With LAK on r²SCAN geometries, we obtain for an O atom (bonded to 2 Ga and 1 Zn; 3.15 Å from the defect) at interstitial H (charge -1; as a hydroxyl; nearest metals Zn at 2.4 Å, Zn at 2.4 Å, Ga at 2.6 Å, In at 2.9 Å and In at 3.5 Å) in low-density a-InGaZnO4 (ρ = 5.24 g/cm³) (remark: such values missed their lab check; a learned potential made the glass; it may ionize in a larger cell; metals trap two of the electrons, and in HSE06 such forms are almost never as stable as charge +1) a quadrupole coupling C_Q of ¹⁷O of 5.00 MHz.